DFT results

- TiP2O6F2 in P-3, trigonal, (0001) surface plane, terminated by F over P: r2SCAN+rVV10 outward displacement of the outermost F atoms relative to the slab centre 0.00 Å
- PdSeO3 in P21/m, self-trapped hole: r2SCAN+rVV10 (remark: no self-trapped carrier was found) E_trap 0.00 eV
- NbSe1.5S0.5 in P63/mmc, random alloy: r2SCAN+rVV10 average Nb–Se nearest-neighbor distance 2.61 Å, average Nb–S nearest-neighbor distance 2.48 Å
- Ba6Mg7F26 (barium magnesium fluoride) in Immm, orthorhombic: r2SCAN average volume per atom 13.7 Å3/atom